Calculated properties

According to a collision-limit estimate on PBE0-D3(BJ) with Lindemann falloff, the gas-phase reaction CH3C(CH3)NCHCH2 → CH3C(CH2)NCHCH2 + H (remark: not checked against measurements) has a log10 of the upper-bound first-order rate constant (s⁻¹) at 300 °C under 100 Pa of N₂ of -14.6.
According to a collision-limit estimate on CCSD(T)//PBE0-D3(BJ) with Lindemann falloff, the gas-phase reaction Cu(P(CH3)3)Cp → CuCp + P(CH3)3 (remark: not checked against measurements) has a log10 of the upper-bound first-order rate constant (s⁻¹) at 300 °C under 100 Pa of N₂ of -3.6.